Computed values

| Compound | Case | Functional | Remark | Result |
|---|---|---|---|---|
| Sn-doped Si<sub>3</sub>Ge (P-4m2, 1.56% of Ge sites substituted, 1.9×10²⁰ cm⁻³) | ordered alloy, periodic dopants in charge state q = 0, undoped lattice parameters from r2SCAN, w/o SOC | LAK on r²SCAN geometries | not checked against measurements | conduction-band velocity normalised to the undoped value, after correction for supercell folding, at the energy to which one electron per dopant would fill the band 1; Bloch spectral weight of the unfolded CB where E<sub>F</sub> would lie if each dopant donated one electron 100 %; fraction of conduction-band weight on tin at the level one electron per dopant would fill to 0.7 %; contribution of the replaced host atom to the conduction band before doping, at the Fermi level for one electron per dopant 0.6 % |
| 4H-SiC (P63mc) doped with 3.8×10²⁰ cm⁻³ Sb (0.781% of the Si sublattice) | periodic supercell, dopant charge state q = 0, h site next to 4 C, undoped r2SCAN cell parameters, site point group 3m, SOC not included | TASK on r²SCAN geometries | not checked against measurements; another form is close in energy, and other methods may prefer it | band velocity renormalization v/v<sub>undoped</sub> at the Fermi surface (corrected for Brillouin-zone folding) 1.01; Bloch character of the unfolded band at the Fermi energy 91 %; Sb character of the band at the Fermi surface 4.3 %; projected weight of the undoped band on the atom to be replaced, at the Fermi surface 0.6 % |
| Ta-doped SnO<sub>2</sub> (P42/mnm, 4.17% of Sn sites substituted, 1.1×10²¹ cm⁻³) | without spin-orbit coupling, periodic arrangement of neutral dopant atoms, undoped bulk r2SCAN cell dimensions | LAK on r²SCAN geometries | not checked against measurements | band velocity renormalization v/v<sub>undoped</sub> at the Fermi surface (corrected for Brillouin-zone folding) 0.96; Bloch character of the unfolded band at the Fermi energy 95 %; Ta character of the band at the Fermi surface 1.5 %; projected weight of the undoped band on the atom to be replaced, at the Fermi surface 2.3 % |
| 2H-WSe<sub>2</sub>:Nb (P63/mmc, [Nb] = 6.7×10²⁰ cm⁻³, 4.17% of W sites) | layered bulk, periodic dopants (q = 0), undoped r2SCAN+rVV10 cell, w/o SOC | HSE06 on r²SCAN+rVV10 geometries | not checked against measurements | band velocity renormalization v/v<sub>undoped</sub> at the Fermi surface (corrected for Brillouin-zone folding) 1; Bloch character of the unfolded band at the Fermi energy 87 %; Nb character of the band at the Fermi surface 6.5 %; projected weight of the undoped band on the atom to be replaced, at the Fermi surface 3.1 % |
| InGaZnO<sub>4</sub> in the R3m structure with 25% Lu occupancy of the Ga positions (dopant density 3.1×10²¹ cm⁻³) | ordered uncharged dopants in a crystal with separate gallium and zinc layers, r2SCAN-optimized lattice of the undoped material, spin-orbit effects ignored | HSE06 on r²SCAN geometries | not checked against measurements | conduction-band velocity normalised to the undoped value, after correction for supercell folding, at the energy to which one electron per dopant would fill the band 1.03; Bloch spectral weight of the unfolded CB where E<sub>F</sub> would lie if each dopant donated one electron 91 %; fraction of conduction-band weight on lutetium at the level one electron per dopant would fill to 2.1 %; contribution of the replaced host atom to the conduction band before doping, at the Fermi level for one electron per dopant 4.3 % |
| H-doped β-Ga<sub>2</sub>O<sub>3</sub> (C2/m, 1.67% of O sites substituted, 9.5×10²⁰ cm⁻³) | neutral dopant in a periodic supercell, site coordinated by 3 Ga (1 tetrahedral), undoped r2SCAN lattice parameters, C<sub>s</sub> site symmetry, without SOC | HSE06 on r²SCAN geometries | not checked against measurements; another form is close in energy, and other methods may prefer it | band velocity renormalization v/v<sub>undoped</sub> at the Fermi surface (corrected for Brillouin-zone folding) 0.84; Bloch character of the unfolded band at the Fermi energy 83 %; H character of the band at the Fermi surface 0.5 %; projected weight of the undoped band on the atom to be replaced, at the Fermi surface 0.9 % |
| zinc-blende SiC (3C, F-43m) with 3.12% Ga substitution on the C sublattice (1.5×10²¹ dopants/cm³) | without spin-orbit coupling, periodic arrangement of neutral dopant atoms, undoped bulk r2SCAN cell dimensions | HSE06 on r²SCAN geometries | not checked against measurements | band velocity relative to the undoped band's (corrected for the array's band folding, valence band, at the level that one hole per dopant would reach) 0.95; retained unfolding weight (valence band, at the level for 1 hole per dopant) 64 %; share of the band on Ga (valence band, at the level that one hole per dopant would reach) 1.2 %; share of the band on the replaced atom before doping (valence band, at the level that one hole per dopant would reach) 2.3 % |
| In<sub>2</sub>O<sub>3</sub> (cubic, Ia-3) with a substitutional Ti content of 9.5×10²⁰/cm³ (3.12% of In lattice sites) | neutral dopants periodically arranged on sites of symmetry 2 with 6-fold oxygen coordination, undoped lattice constants from r2SCAN, SOC omitted | HSE06 on r²SCAN geometries | not checked against measurements; another form is close in energy, and other methods may prefer it | band velocity renormalization v/v<sub>undoped</sub> at the Fermi surface (corrected for Brillouin-zone folding) 0.98; Bloch character of the unfolded band at the Fermi energy 96 %; Ti character of the band at the Fermi surface 0.9 %; projected weight of the undoped band on the atom to be replaced, at the Fermi surface 1.6 % |
| 4H-SiC (P63mc) with a substitutional P concentration of 1.3×10²¹/cm³ (2.78% of C lattice sites) | periodic supercell, dopant charge state q = 0, h site next to 4 Si, undoped r2SCAN cell parameters, site point group 3m, SOC not included | TASK on r²SCAN geometries | not checked against measurements; another form is close in energy, and other methods may prefer it | band velocity renormalization v/v<sub>undoped</sub> at the Fermi surface (corrected for Brillouin-zone folding) 0.98; Bloch character of the unfolded band at the Fermi energy 91 %; P character of the band at the Fermi surface 3.5 %; projected weight of the undoped band on the atom to be replaced, at the Fermi surface 0.7 % |
| 2H-WS<sub>2</sub>:N (P63/mmc, [N] = 7.7×10²⁰ cm⁻³, 2.08% of S sites) | layered bulk, periodic dopants (q = 0), undoped r2SCAN+rVV10 cell, w/o SOC | r²SCAN on r²SCAN+rVV10 geometries | not checked against measurements; the mass is rough, as the band is strongly mixed | band velocity renormalization v/v<sub>undoped</sub> at the Fermi surface (corrected for Brillouin-zone folding) 0.88 |
| P-doped 2H-MoTe<sub>2</sub> (P63/mmc, 6.25% of Te sites substituted, 1.6×10²¹ cm⁻³) | layered bulk, periodic dopants (q = 0), undoped r2SCAN+rVV10 cell, w/o SOC | r²SCAN on r²SCAN+rVV10 geometries | not checked against measurements; its carriers are neither clearly free nor bound | band velocity relative to the undoped band's (corrected for the array's band folding, valence band, at the level that one hole per dopant would reach) 1.03; retained unfolding weight (valence band, at the level for 1 hole per dopant) 80 %; share of the band on P (valence band, at the level that one hole per dopant would reach) 1.9 %; share of the band on the replaced atom before doping (valence band, at the level that one hole per dopant would reach) 1.1 % |
| GaN (P63mc) with Si on 1.39% of the Ga sites (6.1×10²⁰ cm⁻³) | periodic array of neutral dopants, at the undoped r2SCAN lattice, no spin-orbit coupling | r²SCAN | not checked against measurements | band velocity renormalization v/v<sub>undoped</sub> at the Fermi surface (corrected for Brillouin-zone folding) 1; Bloch character of the unfolded band at the Fermi energy 99 %; Si character of the band at the Fermi surface 0.4 %; projected weight of the undoped band on the atom to be replaced, at the Fermi surface 0.5 % |
| Nb-doped SnO<sub>2</sub> (P42/mnm, 4.17% of Sn sites substituted, 1.1×10²¹ cm⁻³) | without spin-orbit coupling, periodic arrangement of neutral dopant atoms, undoped bulk r2SCAN cell dimensions | r²SCAN | not checked against measurements; dopant states pin the Fermi level, so the carrier count is an estimate | band velocity relative to the undoped band's (corrected for the array's band folding, conduction band, at the level that 0.5 electrons per dopant would reach) 0.96; spectral weight kept by the unfolded band (conduction band, at the level that 0.5 electrons per dopant would reach) 95 %; share of the band on Nb (conduction band, at the level that 0.5 electrons per dopant would reach) 0.6 %; share of the band on the replaced atom before doping (conduction band, at the level that 0.5 electrons per dopant would reach) 2.3 % |
| zinc-blende SiC (3C, F-43m) with 3.12% B substitution on the C sublattice (1.5×10²¹ dopants/cm³) | without spin-orbit coupling, periodic arrangement of neutral dopant atoms, undoped bulk r2SCAN cell dimensions | TASK on r²SCAN geometries | not checked against measurements; its carriers are neither clearly free nor bound | band velocity relative to the undoped band's (corrected for the array's band folding, valence band, at the level that one hole per dopant would reach) 0.97; retained unfolding weight (valence band, at the level for 1 hole per dopant) 62 %; share of the band on B (valence band, at the level that one hole per dopant would reach) 15 %; share of the band on the replaced atom before doping (valence band, at the level that one hole per dopant would reach) 2.3 % |
| F-43m GaAs with [Si_Ga] = 1.4×10²¹ cm⁻³ (6.25% of Ga sites) | without spin-orbit coupling, periodic arrangement of neutral dopant atoms, undoped bulk r2SCAN cell dimensions | LAK on r²SCAN geometries | not checked against measurements | band velocity renormalization v/v<sub>undoped</sub> at the Fermi surface (corrected for Brillouin-zone folding) 0.99; Bloch character of the unfolded band at the Fermi energy 90 %; Si character of the band at the Fermi surface 7.3 %; projected weight of the undoped band on the atom to be replaced, at the Fermi surface 3.9 % |
| F-43m InP with [Mg_In] = 1.2×10²¹ cm⁻³ (6.25% of In sites) | neutral dopants in a periodic supercell, lattice constants fixed at the undoped r2SCAN+rVV10 values, without SOC | r²SCAN | not checked against measurements | band velocity renormalization v/v<sub>undoped</sub> at the Fermi surface (corrected for Brillouin-zone folding) 0.94; Bloch character of the unfolded band at the Fermi energy 95 %; Mg character of the band at the Fermi surface 0.7 %; projected weight of the undoped band on the atom to be replaced, at the Fermi surface 1.7 % |
| 3C-SiC (F-43m) with Ge on 3.12% of the C sites (1.5×10²¹ cm⁻³) | periodic array of neutral dopants, at the undoped r2SCAN lattice, no spin-orbit coupling | LAK on r²SCAN geometries | not checked against measurements | conduction-band velocity normalised to the undoped value, after correction for supercell folding, at the energy to which one electron per dopant would fill the band 1.01; Bloch spectral weight of the unfolded CB where E<sub>F</sub> would lie if each dopant donated one electron 90 %; fraction of conduction-band weight on germanium at the level one electron per dopant would fill to 2.8 %; contribution of the replaced host atom to the conduction band before doping, at the Fermi level for one electron per dopant 0.8 % |
| InGaZnO<sub>4</sub> in the R3m structure with 11.1% Hf occupancy of the Ga positions (dopant density 1.4×10²¹ cm⁻³) | ordered uncharged dopants in a crystal with separate gallium and zinc layers, r2SCAN-optimized lattice of the undoped material, spin-orbit effects ignored | r²SCAN | not checked against measurements | band velocity renormalization v/v<sub>undoped</sub> at the Fermi surface (corrected for Brillouin-zone folding) 0.99; Bloch character of the unfolded band at the Fermi energy 98 %; Hf character of the band at the Fermi surface 1.1 %; projected weight of the undoped band on the atom to be replaced, at the Fermi surface 1.8 % |
| ZnO (P63mc) with Al on 1.39% of the Zn sites (5.9×10²⁰ cm⁻³) | periodic array of neutral dopants, at the undoped r2SCAN lattice, no spin-orbit coupling | LAK on r²SCAN geometries | not checked against measurements | band velocity renormalization v/v<sub>undoped</sub> at the Fermi surface (corrected for Brillouin-zone folding) 1; Bloch character of the unfolded band at the Fermi energy 99 %; Al character of the band at the Fermi surface 0.4 %; projected weight of the undoped band on the atom to be replaced, at the Fermi surface 0.7 % |
| P6₃mc phase of GaN with 2.08% of its nitrogen atoms replaced by oxygen (9.2×10²⁰ cm⁻³) | without spin-orbit coupling, periodic arrangement of neutral dopant atoms, undoped bulk r2SCAN cell dimensions | LAK on r²SCAN geometries | not checked against measurements | band velocity renormalization v/v<sub>undoped</sub> at the Fermi surface (corrected for Brillouin-zone folding) 0.98; Bloch character of the unfolded band at the Fermi energy 88 %; O character of the band at the Fermi surface 3.1 %; projected weight of the undoped band on the atom to be replaced, at the Fermi surface 1.3 % |
| In<sub>2</sub>O<sub>3</sub> (cubic, Ia-3) with a substitutional La content of 9.5×10²⁰/cm³ (3.12% of In lattice sites) | neutral dopants periodically arranged on sites of symmetry 2 with 6-fold oxygen coordination, undoped lattice constants from r2SCAN, SOC omitted | TASK on r²SCAN geometries | not checked against measurements; another form is close in energy, and other methods may prefer it | conduction-band velocity normalised to the undoped value, after correction for supercell folding, at the energy to which one electron per dopant would fill the band 0.99; Bloch spectral weight of the unfolded CB where E<sub>F</sub> would lie if each dopant donated one electron 96 %; fraction of conduction-band weight on lanthanum at the level one electron per dopant would fill to 0.4 %; contribution of the replaced host atom to the conduction band before doping, at the Fermi level for one electron per dopant 1.7 % |
| GaN (P63mc) at a doping level of 1.2×10²¹ cm⁻³ (2.78% substitution of Ga by Be) | without spin-orbit coupling, periodic arrangement of neutral dopant atoms, undoped bulk r2SCAN cell dimensions | HSE06 on r²SCAN geometries | not checked against measurements | band velocity renormalization v/v<sub>undoped</sub> at the Fermi surface (corrected for Brillouin-zone folding) 1.06; Bloch character of the unfolded band at the Fermi energy 90 %; Be character of the band at the Fermi surface 0.6 %; projected weight of the undoped band on the atom to be replaced, at the Fermi surface 0.6 % |
| Sb-doped Si<sub>3</sub>Ge (P-4m2, 6.25% of Ge sites substituted, 7.5×10²⁰ cm⁻³) | ordered alloy, periodic dopants in charge state q = 0, undoped lattice parameters from r2SCAN, w/o SOC | LAK on r²SCAN geometries | not checked against measurements | band velocity renormalization v/v<sub>undoped</sub> at the Fermi surface (corrected for Brillouin-zone folding) 1; Bloch character of the unfolded band at the Fermi energy 98 %; Sb character of the band at the Fermi surface 4.4 %; projected weight of the undoped band on the atom to be replaced, at the Fermi surface 1.6 % |
| zinc-blende SiC (3C, F-43m) with 3.12% Te substitution on the Si sublattice (1.5×10²¹ dopants/cm³) | periodic doping, neutral charge state, lattice vectors held at pristine r2SCAN values, -43m symmetry at the dopant, SOC off | r²SCAN | not checked against measurements; another form is close in energy, and other methods may prefer it | band velocity renormalization v/v<sub>undoped</sub> at the Fermi surface (corrected for Brillouin-zone folding) 0.96; Bloch character of the unfolded band at the Fermi energy 84 %; Te character of the band at the Fermi surface 18 %; projected weight of the undoped band on the atom to be replaced, at the Fermi surface 2.2 % |